Calculated properties

Within a collision-limit estimate on ωB97M-V//PBE0-D3(BJ), the gas-phase reaction NbBr5 → NbBr4 + Br (remark: not checked against measurements; unsure, as CCSD(T) disagrees) is found to have a log10 of the upper-bound first-order rate constant (s⁻¹) in the high-pressure limit at 200 °C of -2.8, a log10 of the upper-bound first-order rate constant (s⁻¹) in the high-pressure limit at 300 °C of 0.6 and a log10 of the upper-bound first-order rate constant (s⁻¹) in the high-pressure limit at 400 °C of 3.0.
the gas-phase reaction TaCl4(OEt) → TaCl4 + OEt was studied in a collision-limit estimate on PBE0-D3(BJ) (remark: not checked against measurements), where its log10 of the upper-bound first-order rate constant (s⁻¹) in the high-pressure limit at 200 °C equals -21.7, its log10 of the upper-bound first-order rate constant (s⁻¹) in the high-pressure limit at 300 °C equals -14.5 and its log10 of the upper-bound first-order rate constant (s⁻¹) in the high-pressure limit at 400 °C equals -9.4.
the gas-phase reaction BH2(NEt2) → BH(NEt2) + H was studied in a collision-limit estimate on ωB97M-V//PBE0-D3(BJ) (remark: not checked against measurements), where its log10 of the upper-bound first-order rate constant (s⁻¹) in the high-pressure limit at 200 °C equals -32.4, its log10 of the upper-bound first-order rate constant (s⁻¹) in the high-pressure limit at 300 °C equals -23.8 and its log10 of the upper-bound first-order rate constant (s⁻¹) in the high-pressure limit at 400 °C equals -17.6.
the gas-phase reaction BF(OH)2 → B(OH)2 + F was studied in a collision-limit estimate on PBE0-D3(BJ) (remark: not checked against measurements), where its log10 of the upper-bound first-order rate constant (s⁻¹) in the high-pressure limit at 200 °C equals -58.2, its log10 of the upper-bound first-order rate constant (s⁻¹) in the high-pressure limit at 300 °C equals -45.1 and its log10 of the upper-bound first-order rate constant (s⁻¹) in the high-pressure limit at 400 °C equals -35.8.